Computed values

r²SCAN gives an In atom (bonded to 5 O; to 6 O without the defect; 2.30 Å from the defect) at an O vacancy (charge 0; the missing O was bonded to 3 In; nearest metals In at 1.8 Å, In at 2.3 Å, In at 2.3 Å, Ga at 3.6 Å and Zn at 3.6 Å) in low-density a-InGaZnO₄ model with ρ = 5.53 g·cm⁻³ (remark: not checked against measurements; a learned potential made the glass; with the core hole its sign may differ) an initial-state indium 1s core-electron binding energy minus its mean value in the film without defects of 0.32 eV and an In 1s binding energy shift without final-state effects, relative to the same atom in the absence of the defect of 0.69 eV.